[PBEsol on rescaled r²SCAN geometries] WSi2 (No. 139), He_i, helium pressure of 1 bar, provided no compound is formed (remark: not checked against measurements): log10 of the helium solubility (atoms per host atom) at 100 °C = -80.6, log10 of the helium solubility (atoms per host atom) at 400 °C = -47.7, log10 of the helium solubility (atoms per host atom) at 800 °C = -32.5
[RPBE on rescaled r²SCAN geometries] IrO2 (P42/mnm), interstitial He, under 1 bar of He, if no compound forms (remark: not checked against measurements): log10 of the helium solubility (atoms per host atom) at 100 °C = -37.6, log10 of the helium solubility (atoms per host atom) at 400 °C = -23.6, log10 of the helium solubility (atoms per host atom) at 800 °C = -17.2